{"formula": "Ba2Pt3AuZn4", "sg": "P-4m2, tetragonal", "xc": "r2SCAN", "mean atomic volume [Å³/atom]": 21.2}
{"formula": "Fr2CdSe2", "sg": "Ibam, orthorhombic", "xc": "r2SCAN+rVV10", "mean atomic volume [Å³/atom]": 39.3}